triclinic As1 Ni1 Ti2 (P-1), lead replacing arsenic, substitution level 1/8 by GGA-PBEsol (remark: doubtful: it relaxed to a cell whose proportions differ from the given one's by over 8%) → DOS near E_F (about ±0.4 eV) 0.912 states/eV per atom
luzonite (Cu3AsS4) by r2SCAN meta-GGA → DOS near E_F (about ±0.4 eV) 0.168 states/eV per atom
triclinic Al5 Ti1 Zn2 (P-1) by BEEF-vdW → DOS near E_F (about ±0.4 eV) 0.354 states/eV per atom
tetragonal Al6 Cu1 Ni4 Pt1 (P4mm), neutral nickel vacancy (site 2 of 4), cell size N_atoms = 24 by vdW-DF2 → DOS near E_F (about ±0.4 eV) 0.348 states/eV per atom
Ba2Al4Si3Ge (C222) by r²SCAN+SOC → DOS near E_F (about ±0.4 eV) 0.303 states/eV per atom
trigonal Pt3 S2 Se3 Te1 (P3m1), neutral selenium vacancy (site 1 of 3), cell size N_atoms = 36 by r2SCAN meta-GGA → DOS near E_F (about ±0.4 eV) 0.241 states/eV per atom
tetragonal Cu4 Ge1 La2 P3 (P-4m2) by DFT-LDA → DOS near E_F (about ±0.4 eV) 0.178 states/eV per atom
orthorhombic Au1 Ca1 In1 (Pnma) by BLYP → DOS near E_F (about ±0.4 eV) 0.478 states/eV per atom
rhombohedral Hf3 N8 Ti5 (R-3m), oxygen replacing nitrogen (site 3 of 4), O doping level: 4.17% by HSE06 hybrid DFT → DOS near E_F (about ±0.4 eV) 0.292 states/eV per atom
tetragonal Au2 Mg2 Y1 (I4/mmm) by HISS → DOS near E_F (about ±0.4 eV) 0.431 states/eV per atom
Ca2In5Ga (I4/mmm), Pb substituting for In (next to 4 Ca, 2 Ga and 6 In), 1 in 20 by r²SCAN+rVV10+SOC → DOS near E_F (about ±0.4 eV) 0.461 states/eV per atom
tetragonal Mo2 O6 W1 (P4_2/mnm) by HSE06 hybrid DFT → DOS near E_F (about ±0.4 eV) 0.249 states/eV per atom